DFT results

- adsorbate-free Ni(111) surface, ordered monolayer of the phosphonic acid C18H39O3P (R-PO(OH)2 → RPO3H* + ½ H2, R = octadecyl), 3.21 molecules per nm², 1 per cell: BEEF-vdW on rev-vdW-DF2 geometries (remark: not checked against measurements; uncertain by about 0.2 μB) change in the ferromagnetic slab's spin moment on coating 0.3 μB per molecule